Within r2SCAN meta-GGA, Pb(OH)2 (space group Fdd2, No. 43) is found to have a calculated density of 6.11 g cm⁻³, an energy relative to competing phases of 39 meV/atom and a cohesive energy per atom of 3.73 eV/atom. Measurements on Pb(OH)2 (phase not stated) find a density of 5.69 g/cm³.

Within r2SCAN meta-GGA, CsBaTa2S6 (space group P2_1/m, No. 11) is found to have a calculated density of 5.27 g cm⁻³, an energy relative to competing phases of -1 meV/atom, a cohesive energy per atom of 5.23 eV/atom and a D(EF) of 0.09 per eV per atom.

Mn3Se2Br2 (space group Imma, No. 74) was studied in r2SCAN+rVV10, where its calculated density equals 4.74 g cm⁻³ and its cohesive energy per atom equals 3.65 eV/atom.

Within optB86b-vdW, BF3 (space group P3_121, No. 152) is found to have a calculated density of 2.09 g cm⁻³ and an energy relative to competing phases of -519 meV/atom. As measured, BF3 (phase not stated) has a density of 1.87 g/cm³ (143 K, solid, relative density).

Within PBE+D3, CNCl (space group Pmmn, No. 59) is found to have a calculated density of 1.64 g cm⁻³.

Within r2SCAN+rVV10, KMnTe2 (space group I-4m2, No. 119) is found to have a calculated density of 4.43 g cm⁻³, an energy relative to competing phases of 125 meV/atom, a cohesive energy per atom of 3.07 eV/atom and a D(EF) of 0.37 per eV per atom.

Within r2SCAN+rVV10, GdPd3Te6 (space group R-3, No. 148) is found to have a calculated density of 7.47 g cm⁻³, an energy relative to competing phases of 165 meV/atom, a cohesive energy per atom of 3.78 eV/atom and a D(EF) of 0.58 per eV per atom.

Li3Fe(O2)3 (space group R-3, No. 148) was studied in r2SCAN+U, where its calculated density equals 2.78 g cm⁻³ and its energy relative to competing phases equals 187 meV/atom.

BaSrBi2O6 (space group R3) was studied in r2SCAN meta-GGA, where its calculated density equals 7.57 g cm⁻³, its energy relative to competing phases equals 20 meV/atom and its cohesive energy per atom equals 4.52 eV/atom.

Mn2F5 (space group Immm, No. 71) was studied in r2SCAN+U, where its calculated density equals 3.56 g cm⁻³ and its energy relative to competing phases equals 42 meV/atom. In the lab, Mn2F5 (phase not stated) shows a density of 3.86 g/cm³ (powder, directly measured, not X-ray).

Within r2SCAN meta-GGA, RhAsS (space group P213) is found to have a calculated density of 7.11 g cm⁻³, an energy relative to competing phases of 7 meV/atom and a cohesive energy per atom of 4.49 eV/atom. When RhAsS (pyrite type, Pa-3) is measured, the density is 7.22 g/cm³ (298 K, X-ray density).

CsNiICl2 (space group P4/mmm, No. 123) was studied in r2SCAN+U+rVV10, where its calculated density equals 4.66 g cm⁻³.

Nb2N3 (space group Pnma) was studied in DFT (PBEsol), where its calculated density equals 7.72 g cm⁻³ and its D(EF) equals 0.26 per eV per atom.

Na2Pd2Sn (space group P-3m1, No. 164) was studied in r2SCAN meta-GGA, where its calculated density equals 5.77 g cm⁻³, its energy relative to competing phases equals 40 meV/atom, its cohesive energy per atom equals 3.07 eV/atom and its D(EF) equals 0.42 per eV per atom.

Within r2SCAN+rVV10, Sr2IBrF2 (space group P4mm, No. 99) is found to have a calculated density of 4.88 g cm⁻³, an energy relative to competing phases of 7 meV/atom and a cohesive energy per atom of 4.73 eV/atom.

Within DFT (PBE), HfGeO4 (space group I41/amd) is found to have a calculated density of 7.30 g cm⁻³ and a cohesive energy per atom of 6.31 eV/atom.

PdTeS (space group Pca2_1, No. 29) was studied in r2SCAN+rVV10, where its calculated density equals 6.38 g cm⁻³, its energy relative to competing phases equals 52 meV/atom and its cohesive energy per atom equals 3.64 eV/atom.

LuSc2Pt4In (space group R-3m, No. 166) was studied in r2SCAN meta-GGA, where its calculated density equals 13.24 g cm⁻³, its cohesive energy per atom equals 5.85 eV/atom and its D(EF) equals 0.52 per eV per atom.

Within r2SCAN+D4, P2OSF4 (space group Cmc2_1, No. 36) is found to have a calculated density of 2.15 g cm⁻³.

Within DFT (PBE), Ru3Sn7 (space group Im-3m) is found to have a calculated density of 8.86 g cm⁻³, an energy relative to competing phases of -75 meV/atom, a cohesive energy per atom of 4.43 eV/atom and a D(EF) of 0.44 per eV per atom.

ZrTcB4 (space group Cmmm) was studied in r2SCAN meta-GGA, where its calculated density equals 6.68 g cm⁻³, its energy relative to competing phases equals 94 meV/atom, its cohesive energy per atom equals 6.79 eV/atom and its D(EF) equals 0.29 per eV per atom.

Ruddlesden–Popper LiLaTiO4 was studied in r2SCAN+rVV10, where its calculated density equals 5.03 g cm⁻³, its energy relative to competing phases equals 33 meV/atom and its cohesive energy per atom equals 6.53 eV/atom.

K9Mg8Sb7O30 (space group Cm, No. 8) was studied in r2SCAN+rVV10, where its calculated density equals 4.03 g cm⁻³, its energy relative to competing phases equals 22 meV/atom and its cohesive energy per atom equals 4.53 eV/atom.

CaZrNi2Sb2 (space group I-42d, No. 122) was studied in DFT (PBE), where its calculated density equals 6.66 g cm⁻³, its energy relative to competing phases equals -46 meV/atom and its cohesive energy per atom equals 4.57 eV/atom.